First-principles data

When the Bi<sub>Hf</sub> defect in monoclinic hafnium oxide (No. 14) (overall spin moment 1 μB when the defect charge is 0, 0 μB when it is -1) is calculated with DD-r2SCAN (remark: one charge is never the lowest (negative U); such values missed their lab check), the vertical emission energy for radiative capture of an electron by the defect in charge state 0 is 3.19 eV and the vertical electron photoionization energy of the defect in charge state -1 is 5.12 eV.